{"compound": "Pt3Mg2Ba", "space_group": "P6/mmm", "method": "r2SCAN", "imaginary part of the dielectric constant due to interband transitions at 0.5 eV": 41, "imaginary part of the dielectric constant due to interband transitions at 0.75 eV": 24, "imaginary part of the dielectric constant due to interband transitions at 1 eV": 18, "imaginary part of the dielectric constant due to interband transitions at 1.25 eV": 29, "imaginary part of the dielectric constant due to interband transitions at 1.5 eV": 24, "imaginary part of the dielectric constant due to interband transitions at 2 eV": 12}
{"compound": "Ru5NbTa6", "space_group": "Immm", "method": "r2SCAN", "imaginary part of the dielectric constant due to interband transitions at 0.5 eV": 86, "imaginary part of the dielectric constant due to interband transitions at 0.75 eV": 50, "imaginary part of the dielectric constant due to interband transitions at 1 eV": 34, "imaginary part of the dielectric constant due to interband transitions at 1.25 eV": 31, "imaginary part of the dielectric constant due to interband transitions at 1.5 eV": 33, "imaginary part of the dielectric constant due to interband transitions at 2 eV": 30}
{"compound": "InCu3Te4", "space_group": "P-4m2", "method": "r²SCAN+rVV10", "imaginary part of the dielectric constant due to interband transitions at 0.5 eV": 46, "imaginary part of the dielectric constant due to interband transitions at 0.75 eV": 20, "imaginary part of the dielectric constant due to interband transitions at 1 eV": 12, "imaginary part of the dielectric constant due to interband transitions at 1.25 eV": 6.7, "imaginary part of the dielectric constant due to interband transitions at 1.5 eV": 3.9, "imaginary part of the dielectric constant due to interband transitions at 2 eV": 3.8}
{"compound": "Cr2VSi", "space_group": "P4_2/mmc", "method": "r2SCAN", "imaginary part of the dielectric constant due to interband transitions at 3 eV": 24, "imaginary part of the dielectric constant due to interband transitions at 5 eV": 8.0}
{"compound": "ZnPd5Nb", "space_group": "P4/mmm", "method": "r2SCAN", "imaginary part of the dielectric constant due to interband transitions at 0.5 eV": 6.1, "imaginary part of the dielectric constant due to interband transitions at 0.75 eV": 8.0, "imaginary part of the dielectric constant due to interband transitions at 1 eV": 15, "imaginary part of the dielectric constant due to interband transitions at 1.25 eV": 20, "imaginary part of the dielectric constant due to interband transitions at 1.5 eV": 27, "imaginary part of the dielectric constant due to interband transitions at 2 eV": 46}
{"compound": "Zn10Au3Ag3", "space_group": "P-62m", "method": "r2SCAN", "imaginary part of the dielectric constant due to interband transitions at 0.5 eV": 116, "imaginary part of the dielectric constant due to interband transitions at 0.75 eV": 100, "imaginary part of the dielectric constant due to interband transitions at 1 eV": 70, "imaginary part of the dielectric constant due to interband transitions at 1.25 eV": 59, "imaginary part of the dielectric constant due to interband transitions at 1.5 eV": 50, "imaginary part of the dielectric constant due to interband transitions at 2 eV": 22}
{"compound": "Ga5CuIr6", "space_group": "Cmmm", "method": "r2SCAN", "imaginary part of the dielectric constant due to interband transitions at 3 eV": 14, "imaginary part of the dielectric constant due to interband transitions at 5 eV": 7.4}
{"compound": "Ga2InGe", "space_group": "R-3m", "method": "r2SCAN", "imaginary part of the dielectric constant due to interband transitions at 0.5 eV": 52, "imaginary part of the dielectric constant due to interband transitions at 0.75 eV": 36, "imaginary part of the dielectric constant due to interband transitions at 1 eV": 56, "imaginary part of the dielectric constant due to interband transitions at 1.25 eV": 67, "imaginary part of the dielectric constant due to interband transitions at 1.5 eV": 45, "imaginary part of the dielectric constant due to interband transitions at 2 eV": 31}
{"compound": "Zn2Ni3Ge", "space_group": "P-3m1", "method": "r2SCAN", "imaginary part of the dielectric constant due to interband transitions at 3 eV": 7.4, "imaginary part of the dielectric constant due to interband transitions at 5 eV": 7.8}
{"compound": "Au2Mg9Ca", "space_group": "I4_1/amd", "method": "r2SCAN", "imaginary part of the dielectric constant due to interband transitions at 3 eV": 6.1, "imaginary part of the dielectric constant due to interband transitions at 5 eV": 2.2}
{"compound": "Ni2Sr3Sb4", "space_group": "C2/m", "method": "r²SCAN+rVV10", "imaginary part of the dielectric constant due to interband transitions at 3 eV": 8.9, "imaginary part of the dielectric constant due to interband transitions at 5 eV": 6.8}
{"compound": "In5Rh6Ti", "space_group": "Cmmm", "method": "r2SCAN", "imaginary part of the dielectric constant due to interband transitions at 0.5 eV": 33, "imaginary part of the dielectric constant due to interband transitions at 0.75 eV": 23, "imaginary part of the dielectric constant due to interband transitions at 1 eV": 28, "imaginary part of the dielectric constant due to interband transitions at 1.25 eV": 28, "imaginary part of the dielectric constant due to interband transitions at 1.5 eV": 23, "imaginary part of the dielectric constant due to interband transitions at 2 eV": 23}